DFT results

1. monoclinic BiAuPd₄ (C2/m): DFT-r2SCAN formation energy -0.2 eV per atom
2. orthorhombic CoCu₇Sr₂Ba₆O₂₄ (Pmm2): DFT-r2SCAN formation energy -1.5 eV per atom
3. Bi2CuIrO6 (P21/c): DFT-r2SCAN formation energy -1.0 eV per atom
4. monoclinic MoCu₅Cl₁₂ (C2/m): r2SCAN+U+rVV10 formation energy -0.9 eV per atom
5. rhombohedral Cr₃GaNa₃O₈ (R-3m): r2SCAN+U formation energy -2.2 eV per atom
6. Ag2SnSiS4 (Pmn21): DFT-r2SCAN formation energy -0.5 eV per atom
7. monoclinic KPbC₂O₆ (C2/c): DFT-r2SCAN formation energy -1.5 eV per atom
8. orthorhombic CuAgO₂ (Pmmm): DFT-r2SCAN formation energy -0.5 eV per atom